Within DFT (r2SCAN), Ga_{Pd} in TaPd (P4/nmm) (site fraction 1/16) is found to have an a-axis lattice constant of 3.291 Å, a c-axis lattice parameter of 6.055 Å, a mean distance between the dopant and its 14 nearest neighbours of 2.932 Å and a lattice volume change on a per-atom basis of 0.020 %. Within DFT (r2SCAN), BaSr₄Zn (P4/mmm) is found to have an a-axis lattice constant of 4.052 Å and a c-axis lattice parameter of 17.58 Å. N_{Si} (site 3 of 3) in Fe₄TiSi₃ (P4/mmm) (site fraction 1/12) was studied in DFT (r2SCAN), where its a-axis lattice constant equals 3.944 Å, its c-axis lattice parameter equals 5.553 Å, its mean distance between the dopant and its 8 nearest neighbours equals 2.327 Å and its lattice volume change on a per-atom basis equals 1.024 %. Ba₃Ag₇In₂ (R-3m) was studied in DFT (PBEsol), where its a-axis lattice constant equals 6.024 Å, its c-axis lattice parameter equals 27.77 Å, its calculated density equals 7.972 g/cc, its mean nearest-neighbor separation equals 2.980 Å and its smallest interatomic separation equals 2.812 Å. Within DFT (r2SCAN), Be_{Mg} in MgHgZn₄Te₆ (P3m1) (site fraction 1/4) is found to have an a-axis lattice constant of 4.382 Å, a c-axis lattice parameter of 21.69 Å, a mean distance between the dopant and its 4 nearest neighbours of 2.503 Å and a lattice volume change on a per-atom basis of -1.599 %. Within DFT (r2SCAN), Cu_{Zn} in La₆CoZn₂ (P-62m) (site fraction 1/6) is found to have an a-axis lattice constant of 8.752 Å, a c-axis lattice parameter of 3.811 Å, a mean distance between the dopant and its 11 nearest neighbours of 3.394 Å and a lattice volume change on a per-atom basis of -0.865 %. Within DFT (r2SCAN), YMnPt₆ (P4/mmm) is found to have an a-axis lattice constant of 4.011 Å and a c-axis lattice parameter of 8.012 Å. Within DFT (r2SCAN), Br_{Se} (site 3 of 3) in Mg₂Zn₄S₃Se₃ (Pm) (site fraction 1/6) is found to have an a-axis lattice constant of 6.974 Å, a b-axis lattice constant of 4.024 Å, a c-axis lattice parameter of 9.740 Å, a mean distance between the dopant and its 4 nearest neighbours of 2.731 Å and a lattice volume change on a per-atom basis of 2.639 %. Within DFT (PBEsol), Hf_{Ti} in TiPo (P6₃/mmc) (12.5% Hf doping) is found to have an a-axis lattice constant of 3.726 Å, a c-axis lattice parameter of 7.604 Å, a mean distance between the dopant and its 6 nearest neighbours of 2.912 Å and a lattice volume change on a per-atom basis of 1.329 %. Within DFT (r2SCAN), Cl_{Se} in MgCd₆SeTe₆ (R3m) (site fraction 1/4) is found to have an a-axis lattice constant of 4.613 Å, a c-axis lattice parameter of 78.39 Å, a mean distance between the dopant and its 4 nearest neighbours of 3.046 Å and a lattice volume change on a per-atom basis of 1.430 %. Sb_{Ge} (site 2 of 5) in Sn₂Ge₅ (P-1) (site fraction 1/20) was studied in DFT (r2SCAN), where its a-axis lattice constant equals 4.240 Å, its b-axis lattice constant equals 5.972 Å, its c-axis lattice parameter equals 15.28 Å, its mean distance between the dopant and its 4 nearest neighbours equals 2.690 Å and its lattice volume change on a per-atom basis equals 2.743 %. Se_{P} (site 4 of 4) in P (Amm2) (site fraction 1/24) was studied in r²SCAN+D3(BJ), where its a-axis lattice constant equals 3.249 Å, its b-axis lattice constant equals 9.853 Å, its c-axis lattice parameter equals 7.958 Å, its mean distance between the dopant and its 3 nearest neighbours equals 2.484 Å and its lattice volume change on a per-atom basis equals 0.270 %. KAuC2 (P4/mmm) was studied in DFT (r2SCAN), where its a-axis lattice constant equals 4.252 Å and its c-axis lattice parameter equals 5.193 Å. Within DFT (r2SCAN), a free-standing 2D crystal of Hf₃TiSe₈ is found to have an a-axis lattice constant of 3.729 Å, a b-axis lattice constant of 12.90 Å and a thickness between the outermost atoms of 3.156 Å. CoPt₄Ni₃ (C2/m) was studied in DFT (r2SCAN), where its a-axis lattice constant equals 8.635 Å, its b-axis lattice constant equals 2.701 Å and its c-axis lattice parameter equals 9.354 Å. Within DFT (r2SCAN), Co₅Ni₂Ga (Amm2) is found to have an a-axis lattice constant of 4.061 Å, a b-axis lattice constant of 4.921 Å and a c-axis lattice parameter of 8.791 Å.